Calculated properties

crystal & symmetry & method & formation enthalpy [eV/atom] \\
\hline
NaCa3C16Cl3 & P3m1 & r2SCAN+rVV10 & -0.51 \\
cubic ordered Mg0.9375Zn0.0625O & Im-3m & r2SCAN+rVV10 & -2.94 \\